Calculations on an O atom (neighbours Ga at 1.78 Å (which has 3 O), In at 2.05 Å (5 O), In at 2.14 Å (6 O); 3.09 Å from the defect) at an O vacancy (charge +1; the missing O was bonded to 3 Ga; nearest metals Ga at 1.9 Å, Ga at 2.0 Å, Ga at 2.4 Å, Ga at 2.9 Å and In at 3.7 Å) in amorphous InGaO_x (In/Ga = 1/5) with LAK on r²SCAN geometries (remark: not checked against measurements; a learned potential made the glass; this form is never the stable one in HSE06) yield an isotropic component of the ¹⁷O hyperfine tensor of -27.5 MHz, a smallest-magnitude ¹⁷O A-tensor principal component of -18.6 MHz, a principal value of A(¹⁷O) with the second-largest magnitude of -19.1 MHz and a largest-magnitude principal value of the ¹⁷O hyperfine tensor of -45.0 MHz. With r²SCAN, we obtain for an O atom (neighbours Zn at 1.95 Å (which has 4 O), In at 2.08 Å (5 O), In at 2.08 Å (5 O); 3.44 Å from the defect) at an O vacancy with one H 3.2 Å away (charge 0; as H on metal; the missing O was bonded to 3 In and 1 Ga; the metals nearest to the vacant site are In at 1.9 Å, Zn at 2.1 Å, In at 2.3 Å, Ga at 3.0 Å and Ga at 3.5 Å) in amorphous InGaZnO4 with a low mass density of 5.53 g cm⁻³ (remark: not checked against measurements; a learned potential made the glass; this form is never the stable one in HSE06) an isotropic component of the ¹⁷O hyperfine tensor of -50.4 MHz, a smallest-magnitude ¹⁷O A-tensor principal component of -40.1 MHz, a principal value of A(¹⁷O) with the second-largest magnitude of -40.3 MHz and a largest-magnitude principal value of the ¹⁷O hyperfine tensor of -70.8 MHz. With HSE06 on r²SCAN geometries, we obtain for an O atom (neighbours Ga at 1.89 Å (which has 5 O), Ga at 1.90 Å (3 O), Zn at 1.95 Å (4 O); 2.78 Å from the defect) at an O vacancy (charge +1; the missing O was bonded to 1 Ga and 2 Zn; nearest metals Ga at 1.6 Å, Zn at 1.9 Å, Zn at 2.1 Å, Ga at 2.9 Å and Zn at 3.4 Å) in amorphous GaZnO_x (Ga/Zn = 1/2) (remark: not checked against measurements; a learned potential made the glass; this form is never the stable one in HSE06) an isotropic component of the ¹⁷O hyperfine tensor of -60.0 MHz, a smallest-magnitude ¹⁷O A-tensor principal component of -50.1 MHz, a principal value of A(¹⁷O) with the second-largest magnitude of -50.6 MHz and a largest-magnitude principal value of the ¹⁷O hyperfine tensor of -79.4 MHz.